Task: estimate the r2SCAN result for Mg at the Σ3 (111)[1-10] symmetric tilt grain boundary in bcc W (most stable interstitial site, one solute atom per 0.70 nm²) (remark: this method missed its lab check).
Answer: dopant or impurity segregation energy, bulk W substitutional site as zero (negative if trapped) 0.45 eV